| compound | space group | case | theory | remark | result |
|---|---|---|---|---|---|
| Ti5Sb3(101) surface | #140 | 12.0 Å film | MS-B86bl | doubtful: it includes the strain energy of another functional's geometry | γ_surf 0.99 J m-2 |
| PbMgSSe | #187 | - | HISS | doubtful | CBM effective mass 0.62 m_0 |
| Cs2CaI2Cl2 | I4/mmm | - | WC | doubtful | CBM effective mass 0.58 m_0 |
| WMoGeSi3 | P4mm | Sn substituting for Si (next to 4 Ge, 1 Mo, 1 Si and 4 W), 1 in 12 | DFT (r2SCAN) | - | a-axis length 3.264 angstrom; c 8.008 angstrom; average bond length at the dopant site (10 nearest neighbors) 2.746 angstrom; relative change in mean atomic volume 2.938 % |
| AlGa4InN3As3 | #143 | - | BEEF-vdW | - | theoretical band-gap energy 0.00 eV |
| LT-PtTiGe | - | - | optB86b-vdW | - | theoretical largest gap near EF 0.897 eV; theoretical HOMO-LUMO energy gap ΔEHL 0.897 eV |
| La2BiSn3O6Br3 | Cm | - | hybrid DFT (HSE06) | - | mass per unit volume 6.540 g/cc; mean distance to the closest neighbouring atom 2.474 angstrom; a-axis length 12.57 angstrom; b lattice parameter 5.624 angstrom; c 10.53 angstrom; lattice angle β of the conventional cell 126.5 degrees |
| orthorhombic LaYO3 | Pnma | Ba substituting for Y, 12.5% Ba | hybrid DFT (HSE06) | - | a-axis length 6.118 angstrom; b lattice parameter 8.681 angstrom; c 5.935 angstrom; average bond length at the dopant site (6 nearest neighbors) 2.569 angstrom; relative change in mean atomic volume 3.830 % |
| GeSi6C | R3m | (11-20) surface, 9.2 Å film | hybrid DFT (HSE06) | - | IP 5.17 eV |
| HgB4O7 | Pmn21 | Si substituting for B (site 2 of 2), 1 in 16 | hybrid DFT (HSE06) | - | theoretical largest gap near EF 4.024 eV; theoretical HOMO-LUMO energy gap ΔEHL 0.000 eV |
| ZnCdS2(010) surface | #26 | 20.6 Å film | hybrid DFT (HSE06) | - | conduction band minimum below the vacuum level 3.79 eV |
| Pd3Ni | C2/m | Fe substituting for Ni, 1 in 8 | DFT-PBEsol | - | density of states N(E) averaged over approximately EF ± 0.4 eV 1.464 states/eV per atom; spin polarization near the Fermi level -38.32 %; cell spin magnetic moment 15.85 μB; maximum local spin moment 3.280 μB |
| FeMnZrP2 | #119 | neutral Mn vacancy defect (Vac_Mn), 25-atom cell | PBEsol+DMFT | - | largest long-lived d-shell local moment in the paramagnetic state 0.292 μB; highest instantaneous on-site magnetic moment of the d electrons 1.839 μB |
| VCu2S4 | #111 | - | r²SCAN+D3(BJ) | - | a-axis length 5.357 angstrom; c 4.937 angstrom; mass per unit volume 3.589 g/cc; mean distance to the closest neighbouring atom 2.194 angstrom; average interlayer spacing 4.937 angstrom |
| InCuCoNb(110) surface | #216 | 10.8 Å film | SCAN+rVV10 | doubtful: it includes the strain energy of another functional's geometry | γ_surf 2.05 J m-2 |
| Bi2RhZr6 | #189 | Bi-site Ag (Ag_Bi), 1 in 6 | DFT-PBEsol | - | density of states N(E) averaged over approximately EF ± 0.4 eV 0.952 states/eV per atom |